compound & system & theory & remark & result \\
\hline
gas-phase insertion TaH3Cp2 + GeH2 → TaH2(GeH3)Cp2 & - & r2SCAN-D4//ωB97X-D3(BJ) & the same calculation in ωB97M-V missed its lab check on transition metals' reaction enthalpies & reaction enthalpy at 298 K -223.1 kJ/mol \\
the gas-phase protolysis RuClF4 + HCl → RuCl2F3 + HF & - & r2SCAN-D4//ωB97X-D3(BJ) & the same calculation in ωB97M-V missed its lab check on transition metals' reaction enthalpies & reaction enthalpy at 298 K -26.2 kJ/mol \\
gas-phase ligand exchange Ni(tmeda)Cl2 + AlI3 → Ni(tmeda)ClI + AlClI2 & tmeda: tetramethylethylenediamine & PBE0-D3(BJ)//ωB97X-D3(BJ) & not checked against measurements & reaction enthalpy at 298 K -25.3 kJ/mol \\
gas-phase reaction MoH2Cp2 + Si(OCH3)(OSiH3)3 → MoH2(CH3O)Cp + Si(OSiH3)3(cyclo[CHCHCHCHCH]) & second reactant: a molecular model of a methoxy group; surface modeled: silica & ωB97M-V//ωB97X-D3(BJ) & not checked against measurements & reaction enthalpy at 298 K 229.0 kJ/mol; Gibbs energy of reaction at 100 °C and 1 bar 224.4 kJ/mol; Gibbs energy of reaction at 200 °C and 1 bar 222.9 kJ/mol; Gibbs energy of reaction at 300 °C and 1 bar 221.3 kJ/mol; Gibbs energy of reaction at 400 °C and 1 bar 219.6 kJ/mol \\